First-principles data

r2SCAN run on tetragonal ZrTiMn2 (P4/mmm) finished: bare plasma frequency ω_pl = 5.34 eV, rms band velocity at the Fermi level = 4.03 ×10⁵ m/s, ρ_0λ product = 7.58 ×10⁻¹⁶ Ω m², smallest intraband plasma frequency = 5.19 eV, ω_p,max = 5.41 eV, product of resistivity and electron mean free path along the most favourable axis = 7.18 ×10⁻¹⁶ Ω m²
r2SCAN+rVV10 run on triclinic C15H19ClO3 (P-1) finished: compression modulus = 9 GPa
r2SCAN run on NiIrB (Fdd2) finished: N(E_F) = 0.57 per eV per atom
HSE06 run on orthorhombic BaZnOSe (Cmcm) finished: calculated VBM–CBM gap = 3.0 eV